1. rhombohedral lanthanum aluminate: SevenNet-l3i5+D3(BJ) (machine-learned potential) formation energy -3.43 eV per atom; vs lab value: formation enthalpy = -1801.6 kJ/mol (perovskite, 298 K)
2. Zr$_{2}$PtNi (space group Amm2): DFT (PBE) density of states within about 0.2 eV of the Fermi level 0.605 states/eV per atom, mean Fermi velocity 3.474 10⁵ m/s
3. CdCl$_{2}$ (cadmium chloride), 2D sheet: PBEsol+D3 calculated smallest direct gap 4.212 eV
4. Al$_{2}$NP (space group R3m): MACE-MPA-0+D3(BJ) (machine-learned potential) elastic constant C44 52.38 GPa
5. SrFe2TiO6 (space group R3): MACE-MPA-0 (machine-learned potential) volume 11.8 Å³ per atom
6. ZrV3Si8 (space group Cm): DFT (PBE) (remark: doubtful: it includes the strain energy of another functional's geometry) formation energy -0.33 eV per atom
7. TaSiC$_{2}$ (space group P3m1), ordering with P3m1 symmetry, 38% of pairs unlike: SevenNet-0 (machine-learned potential) bulk modulus 204 GPa
8. AuCuSn$_{8}$ (space group C222): DFT (PBE) volume 25.4 Å³ per atom
9. ordered Cd$_{0.5}$Zn$_{0.5}$SnO$_{2}$ (space group P4mm), at a pressure of 2 GPa: DFT-LDA volume 14.1 Å³ per atom
10. Hf$_{2}$Ta$_{3}$CrC$_{6}$ (space group Cm): RPBE density of states within about 0.4 eV of the Fermi level 0.281 states/eV per atom, spin polarisation near the Fermi level 1.20 %, largest spin moment on one atom 2.049 μB
11. Li2TaNbO6 (space group R-3), +2% uniaxial strain along [1-100], other dimensions held: PW91 calculated smallest direct gap 2.770 eV
12. ordered As$_{0.5}$Sb$_{0.5}$Ta$_{0.25}$Nb$_{0.75}$Ge (space group I4mm): SevenNet-l3i5 (machine-learned potential) volume 18.4 Å³ per atom